Calculated properties

CrGa<sub>2</sub>Se<sub>4</sub> (space group P-3m1, no. 164), on the lattice of CrGa2S4 by DFT (PBEsol) -> calculated E<sub>g</sub> 0.00 eV
CaPdGaGe (space group R3m, no. 160) by r2SCAN+D3(BJ)-ATM -> in-plane ρ<sub>0</sub> × λ (⊥ c) 12.49 10⁻¹⁶ Ω m², ρλ figure of merit for c-axis transport 18.52 10⁻¹⁶ Ω m²